First-principles data

At the DFT-HSE06 level, CaAu5Si2 (space group #71) (uniaxially strained by +1% along [010], zero transverse strain) shows a density of states within about 0.2 eV of the Fermi level of 0.260 states/eV per atom.

According to PET-OMAD-S (machine-learned potential), ZrTaSi (space group I4/mmm) (remark: without LO-TO splitting) has a top optical phonon of 342 cm-1.

At the DFT-PBEsol level, HfWTi3C5 (space group #160) (pressurized to 4 GPa) shows a density of states within about 0.2 eV of the Fermi level of 0.254 states/eV per atom.

According to PET-MAD-S 1.6 (machine-learned potential), PdAlSn (space group #99) (pressurized to 4 GPa) has a volume of 17.3 Å³/atom.